AgZr2 (#139), +2% uniaxial strain along [100] | LDA (VWN) | density of states within about 0.2 eV of the Fermi energy 0.604 states/eV per atom | Fermi-surface average of vF 4.048 10⁵ m/s
InBP2 (R3m), +3% biaxial strain in the (10-10) plane | LDA | density of states within about 0.2 eV of the Fermi energy 0.105 states/eV per atom